Computed values

Crystal	Symmetry	Case	measured	Theory	Remark	Result
GeSbS3	R3m	-	-	HSE06	-	average DOS within approximately ±0.2 eV of the Fermi level 0.584 states/eV per atom
NiFe	Cmmm	-	Fe0.5Ni0.5 (alloy, Fm-3m): ordered moment = 2.54 μB (single crystal, for Fe, 300 K, disordered, neutron scattering)	r²SCAN	-	average DOS within approximately ±0.2 eV of the Fermi level 0.566 states/eV per atom; degree of spin polarisation around EF -53.37 %; maximum atom-resolved spin moment 3.039 μB
MgY2Cd	P4mm	-	-	PBEsol	-	cell volume per atom 26 Å3/atom
RuPt5	C2/m	-	-	AM05	doubtful: it includes the strain energy of another functional's geometry	heat of formation 0.0 eV per atom
AlRhPdZn	F-43m	-	-	PBEsol	-	cell volume per atom 13 Å3/atom
Pb5SSe3Te	I4mm	-	-	r²SCAN	-	heat of formation -0.6 eV per atom
Cu2CdSnSSe3	Cm	-	-	PBEsol	-	cell volume per atom 23 Å3/atom
Sn6SiC	P3m1	(0001) plane strained biaxially by -0.75%	-	r²SCAN	-	cell volume per atom 28 Å3/atom
Hf2ZrTi3N6	C2/m	uniaxially strained by -0.8% along [100]	-	HSE03+SOC	-	average DOS within approximately ±0.4 eV of the Fermi level 0.331 states/eV per atom; strain energy per atom 0.789 meV per atom; stress along the uniaxial loading direction (positive for tension) -3.273 GPa
MgHfFe4	F-43m	-	-	HISS	-	average DOS within approximately ±0.2 eV of the Fermi level 0.454 states/eV per atom; degree of spin polarisation around EF -13.27 %; maximum atom-resolved spin moment 3.138 μB
SrCoIn2	Cmcm	-	-	PET-OMat-S (machine-learned potential)	-	cell volume per atom 24 Å3/atom
Fe4Ir	I4/m	uniaxially strained by +3% along [110]	-	GAM	-	total magnetic moment per atom 2.5 μ_B/atom
GeSi3C3Sn	Pm	-	-	PET-OMAD-S (machine-learned potential)	-	B0 142 GPa
SrAgIn	Imm2	(001) plane strained biaxially by -1.5%	-	PET-OMAD-S (machine-learned potential)	-	lowest ω_opt(Γ) (< 0 if imaginary) 48.56 cm-1
LaYGaAl	F-43m	-	-	PET-OMAD-S (machine-learned potential)	-	B0 59 GPa
Sc9Hf2Zr	Immm	uniaxially strained by -2.25% along [010]	-	r²SCAN	-	length of lattice vector a 4.640 Å; unit-cell parameter b 8.837 Å; c-axis lattice parameter 13.93 Å; D_calc 4.960 g/cc; nearest-neighbor distance averaged over all atoms 3.195 Å; shortest Hf–X distance (X in the first shell) 3.199 Å